At the r2SCAN+rVV10 level, Pm-3n Nb3Sn(100) on P21 HfZrO4(001) [ferroelectric hafnia (100)] shows a shortest distance across of 2.18 Å and an interface dipole of -0.42 eV.

At the r2SCAN+rVV10 level, the tetragonal ZrSiSe(001)/cubic HfO$_{2}$(111) interface shows a shortest distance across of 3.08 Å and an interface dipole of 0.04 eV.